formula; symmetry; method; remark; result
tetragonal Sc2ZrRh5B2; #127; DFT-r2SCAN; -; "real part of the dielectric function at 633 nm 5.1; imaginary part of the relative permittivity at 633 nm 17"
trigonal NaAgPtBr6; #163; r2SCAN+rVV10; -; "mean Na Bader volume 9.0 Å^3; mean Ag Bader volume 19.9 Å^3; mean Pt Bader volume 16.4 Å^3; mean Br Bader volume 32.5 Å^3"
monoclinic Li2AuNpO6; #12; DFT-r2SCAN; -; "n-type DOS effective mass 7.8 mₑ; effective DOS Nc (T = 300 K) 5.5e+20 cm⁻³; spacing of the two lowest CBs 0.00 eV; hole effective mass mh* 1.7 mₑ; mdh* 3.1 mₑ; NV (300 K) 1.4e+20 cm⁻³"
tetragonal Ti3Au4In; #123; DFT-r2SCAN; -; DOS at the Fermi level (SOC included) 0.63 per eV per atom
cubic Fe4SnAs12; #204; DFT-r2SCAN; -; volume 17 Å³ per atom
tetragonal Sr2CaRuO6; #87; DFT-r2SCAN; -; "shortest Ru–O distance 1.89 angstrom; shortest Ca–O distance 2.25 angstrom; shortest Sr–O distance 2.58 angstrom"
triclinic C26H20N6O12; #2; r2SCAN+rVV10; -; "mean C Bader volume 9.2 Å^3; mean H Bader volume 5.6 Å^3; mean O Bader volume 16.6 Å^3; mean N Bader volume 9.2 Å^3"
triclinic Co2Fe3Sn(PO4)6; #1; r2SCAN+U; -; mass per unit volume 3.70 g cm⁻³
trigonal CoNiAs2; #164; DFT-r2SCAN; metallic, and in good metals electrons carry most of the heat; "K/μ 2.33; longitudinal sound velocity vL 5.45 km s⁻¹; shear wave velocity 2.85 km s⁻¹; average elastic wave velocity vm 3.19 km s⁻¹; Debye temperature 396 K; κ_min 1.1 W/m-K"
Y7Fe2Te2; Imm2; DFT-r2SCAN; -; "second-order elastic constant C11 92.1 GPa; second-order elastic constant C12 39.5 GPa; second-order elastic constant C13 38.5 GPa; second-order elastic constant C22 98.3 GPa; second-order elastic constant C23 37.3 GPa; second-order elastic constant C33 92.5 GPa"
MnNi5Zn2; I4/mmm; DFT-r2SCAN; -; net spin moment 0.0 Bohr magnetons per atom
tetragonal NbRh5Zn2; #139; DFT-r2SCAN; -; "absorptive part of the interband relative permittivity at 3 eV 24; absorptive part of the interband relative permittivity at 5 eV 7.2"